monoclinic SbVSe4 in P2/m was studied in PBE, where its net magnetization equals 0.12 μ_B/atom.
A bromine substitutional on tellurium (Br(Te)) (next to 3 W) in hexagonal TaWTe4 in P-6m2 (-3% equibiaxial strain parallel to (0001), Br doping level 25%) was studied in r2SCAN (remark: doubtful), where its density of states within about 0.4 eV of the Fermi energy equals 0.867 states/eV per atom.
Within PBE+D3(BJ), the (10-10) surface of wurtzite AlN in P63mc (10.8 Å film) is found to have a valence band maximum below the vacuum level of 5.65 eV. Experiment gives AlN (P63mc) an ionisation energy of 9.5 eV (air-exposed epitaxial film, unchanged after sputter and anneal, synchrotron ARUPS).
FeB-type zirconium monogermanide was studied in PBE, where its average volume per atom equals 18.9 Å^3/atom.
Within LDA, a 2D form of rhombohedral AgP2BiSe6 in R-3 (1 layer thick) (remark: doubtful) is found to have a valence band maximum below the vacuum level of 5.87 eV.
Within PBEsol, a neutral molybdenum vacancy (V(Mo)) in MoAlB MAB phase (30-atom simulation cell, with respect to the elemental phases) is found to have an E_form of 2.89 eV.
Within PBE, a neutral sulfur vacancy (V(S)) in tetragonal Ga2S2Te in I4_1md (40-atom simulation cell, with respect to the elemental phases) is found to have an E_form of 2.18 eV.
Within PBE, a 2D form of CdMnBr4 is found to have an electron affinity (EA) of 4.27 eV.
Within LDA, a (001)-oriented surface of K2NiF4-type potassium tetrafluoromanganate(II) (slab thickness = 19.7 Å) (remark: doubtful: it includes the strain energy of another functional's geometry) is found to have a γ_surf of 0.33 J/m2.
trigonal RuCoCu2 in P3m1 was studied in PBEsol, where its formation energy per atom equals 0.17 eV per atom.
A bismuth substitutional on tin (Bi(Sn)) in rhombohedral Sc2ZnSnO6 in R3 (substituted fraction x = 1/4) was studied in PBEsol, where its total spin magnetic moment of the cell equals 1 μB and its largest atomic spin magnetic moment equals 0.157 μB.
Within r2SCAN, a neutral oxygen vacancy (V(O)) in tetragonal lithium metaaluminate (LiAlO2) in P4_12_12 (32-atom simulation cell, with respect to the elemental phases) (remark: doubtful: it includes the strain energy of another functional's geometry) is found to have an E_form of 6.86 eV.